Task: estimate the r²SCAN+SOC result for Ga₃CdZn₂V (C2/m) (remark: doubtful: the cell and its end members may not have kept one structure).
Answer: mixing energy relative to VZn₃Ga₃ and VCd₃Ga₃ in the R3̄m structure 16.40 meV/atom

Task: estimate the HSEsol result for Ga₃Cd₂ZnV (C2/m) (remark: doubtful: the cell and its end members may not have kept one structure).
Answer: mixing energy relative to VZn₃Ga₃ and VCd₃Ga₃ in the R3̄m structure 10.29 meV/atom